DFT results

[PBEsol] Ga2Al4As3Sb3 [P3m1], neutral antisite Ga on the As sublattice (next to 1 Al and 3 Ga), 48 atoms per supercell (remark: doubtful: the moment doesn't fit the electron count, so bands are partly filled on this k-mesh): cell spin magnetic moment = 1.556 Bohr magnetons, maximum local spin moment = 0.222 Bohr magnetons